When the C_Si-V_Si associate in c-Si (charge +1, spin 1/2, about C3v symmetry, nucleus: C with 3 Si at 1.91 Å, part of the defect and with the most spin) is calculated with r2SCAN on HSE06 geometries (remark: sensitive to the k-mesh), the net unpaired spin inside the atomic Voronoi polyhedron is 0.510 electrons.
When a vacancy of Si next to interstitial F in 4H-SiC [P63mc] (4H polytype, charge -1, spin 1, on the hexagonal site of Si, about Cs symmetry, nucleus: Si with 4 C at 1.81 to 1.91 Å, 1.81 Å from the atom with the most spin, mean of 2 alike) is calculated with PBEsol on HSE06 geometries, the net unpaired spin inside the atomic Voronoi polyhedron is 0.011 electrons.